DFT results

1. CsK<sub>2</sub>AlO<sub>3</sub> (space group C2/m, No. 12): r2SCAN meta-GGA Al NQCC (absolute value) 10.3 MHz, maximum aluminum nuclear quadrupole resonance (NQR) frequency 3.08 MHz
2. Nb2NiIr (space group P4/mmm): r2SCAN meta-GGA Ni NQCC (absolute value) 11.8 MHz, maximum nickel nuclear quadrupole resonance (NQR) frequency 5.92 MHz
3. La<sub>2</sub>AlGe (space group Amm2, No. 38): r2SCAN meta-GGA Ge NQCC (absolute value) 18.0 MHz, maximum germanium nuclear quadrupole resonance (NQR) frequency 2.92 MHz
4. ScHfIn (space group I4mm): r2SCAN meta-GGA Hf NQCC (absolute value) 1214 MHz, maximum hafnium nuclear quadrupole resonance (NQR) frequency 260 MHz, electric field gradient V<sub>zz</sub> at In -8.16 ×10²¹ V/m², indium electric field gradient (EFG) asymmetry parameter 0.00, In NQCC (absolute value) 152 MHz, maximum indium nuclear quadrupole resonance (NQR) frequency 25.4 MHz
5. Sr<sub>2</sub>GaSnBi (space group Pmmn, No. 59): r2SCAN+rVV10 Bi NQCC (absolute value) 561 MHz, maximum bismuth nuclear quadrupole resonance (NQR) frequency 92.0 MHz
6. La2Pd2Sn (space group Immm): r2SCAN meta-GGA Pd NQCC (absolute value) 296 MHz, maximum palladium nuclear quadrupole resonance (NQR) frequency 88.8 MHz, electric field gradient V<sub>zz</sub> at Sn -7.04 ×10²¹ V/m², tin electric field gradient (EFG) asymmetry parameter 0.76
7. Sr<sub>2</sub>GdO<sub>4</sub> (space group Pbam, No. 55): r2SCAN meta-GGA Gd NQCC (absolute value) 479 MHz, maximum gadolinium nuclear quadrupole resonance (NQR) frequency 263 MHz
8. La<sub>2</sub>Au<sub>6</sub>Ge<sub>3</sub> (space group P-62m, No. 189): r2SCAN meta-GGA Ge NQCC (absolute value) 6.38 MHz, maximum germanium nuclear quadrupole resonance (NQR) frequency 0.992 MHz
9. Sr<sub>2</sub>In<sub>3</sub>Bi<sub>2</sub> (space group C2/m, No. 12): r2SCAN+rVV10 Bi NQCC (absolute value) 352 MHz, maximum bismuth nuclear quadrupole resonance (NQR) frequency 55.4 MHz
10. Cu<sub>4</sub>AuZn (space group P6/mmm, No. 191): r2SCAN meta-GGA Zn NQCC (absolute value) 12.6 MHz, maximum zinc nuclear quadrupole resonance (NQR) frequency 3.78 MHz
11. Li<sub>6</sub>HfTi<sub>2</sub>N<sub>6</sub> (space group P-3, No. 147): r2SCAN meta-GGA Hf NQCC (absolute value) 478 MHz, maximum hafnium nuclear quadrupole resonance (NQR) frequency 102 MHz, electric field gradient V<sub>zz</sub> at Ti 2.07 ×10²¹ V/m², titanium electric field gradient (EFG) asymmetry parameter 0.00, Ti NQCC (absolute value) 12.4 MHz, maximum titanium nuclear quadrupole resonance (NQR) frequency 2.65 MHz
12. Na<sub>4</sub>Ga<sub>3</sub>Ge<sub>3</sub>O<sub>12</sub>I (space group P-43n, No. 218): r2SCAN meta-GGA Ga NQCC (absolute value) 0.415 MHz, maximum gallium nuclear quadrupole resonance (NQR) frequency 0.207 MHz, electric field gradient V<sub>zz</sub> at Ge 0.82 ×10²¹ V/m², germanium electric field gradient (EFG) asymmetry parameter 0.00, Ge NQCC (absolute value) 3.87 MHz, maximum germanium nuclear quadrupole resonance (NQR) frequency 0.644 MHz
13. KSr2Ta3O10 (space group P4/mmm): r2SCAN meta-GGA Sr NQCC (absolute value) 15.1 MHz, maximum strontium nuclear quadrupole resonance (NQR) frequency 2.52 MHz
14. Ba<sub>3</sub>ZnIn<sub>2</sub> (space group Cmmm, No. 65): r2SCAN meta-GGA In NQCC (absolute value) 25.7 MHz, maximum indium nuclear quadrupole resonance (NQR) frequency 3.96 MHz
15. marcasite-type NiSb<sub>2</sub>: r2SCAN meta-GGA Sb NQCC (absolute value) 144 MHz, maximum antimony nuclear quadrupole resonance (NQR) frequency 43.2 MHz
16. trigonal LiMgMoF₆ (space group P3̄1c, No. 163): r2SCAN+U Mg NQCC (absolute value) 0.614 MHz, maximum magnesium nuclear quadrupole resonance (NQR) frequency 0.184 MHz, electric field gradient V<sub>zz</sub> at Mo 1.81 ×10²¹ V/m², molybdenum electric field gradient (EFG) asymmetry parameter 0.00, Mo NQCC (absolute value) 0.963 MHz, maximum molybdenum nuclear quadrupole resonance (NQR) frequency 0.289 MHz